Calculated properties

| crystal | case | method | remark | result |
|---|---|---|---|---|
| bare Si(100), with buckled dimers (p(2×2)) | Ru atom (in O4Ru; bonded to 4 O) of reacted RuO4 (inserted into a surface Si-Si bond), coverage 0.85 per nm² | r²SCAN ΔSCF on r²SCAN+rVV10 geometries | its lab check passed, but had no case like this; its calibration, in a metal, may not carry over; other products may be lower; less sure, as electrons probably drifted into a level that the hole pulls down; about the mean of a spin-split line; less sure for a transition metal in a compound | Ru 3d5/2 core-level binding energy (CLBE, from the surface's pre-adsorption vacuum level, aligned to one measured peak) 285.96 eV |
| adsorbate-free Ru(0001) | surface Ru atom (bonded to 9 Ru, and to 2 C of the adsorbate; 0.1 Å above the adsorbate-free surface's top heavy atom) beside intact adsorbed Pt(MeCp)Me3, surface concentration Γ = 0.99 nm⁻² | PBEsol ΔSCF on r²SCAN+rVV10 geometries | its lab check passed, but had no case like this; partly dissociated, with a bond stretched by over 18%; at best metastable, as a reacted form is lower | E_B(Ru 3d5/2) (E_F = 0, calibrated to one experimental line) 279.78 eV; ΔBE(Ru 3d5/2) vs. the substrate peak -0.21 eV |
| AlN(10-10) (clean surface) | Ru atom (bonded to 9 C, and to Al of the surface) of intact adsorbed Ru(EtCp)2, surface concentration Γ = 0.59 nm⁻² | PBEsol ΔSCF on r²SCAN+rVV10 geometries | its lab check passed, but had no case like this; partly dissociated, with a bond stretched by over 18%; its calibration, in a metal, may not carry over; less sure for a transition metal in a compound | Ru 3d5/2 core-level binding energy (CLBE, from the surface's pre-adsorption vacuum level, aligned to one measured peak) 284.96 eV |
| amorphous Al2O3 surface with OH at an areal density of 7.2 nm⁻² | Ru atom (in a molecule with no bond to the surface; bonded to 10 C) of intact adsorbed (2,4-dimethylpentadienyl)(ethylcyclopentadienyl)ruthenium, surface concentration Γ = 0.90 nm⁻² | PBEsol ΔSCF on r²SCAN+rVV10 geometries | its lab check passed, but had no case like this; one small patch, and a learned potential made the glass; the surface is metastable, as it has a lower form; its calibration, in a metal, may not carry over; less sure for a transition metal in a compound | Ru 3d5/2 core-level binding energy (CLBE, from the surface's pre-adsorption vacuum level, aligned to one measured peak) 285.27 eV |
| MgO(100) (clean surface) | Ru atom (in a molecule with no bond to the surface; bonded to 10 C) of intact adsorbed Ru(EtCp)2, surface concentration Γ = 0.71 nm⁻² | r²SCAN ΔSCF on r²SCAN+rVV10 geometries | its lab check passed, but had no case like this; its calibration, in a metal, may not carry over; less sure for a transition metal in a compound | Ru 3d5/2 core-level binding energy (CLBE, from the surface's pre-adsorption vacuum level, aligned to one measured peak) 284.87 eV |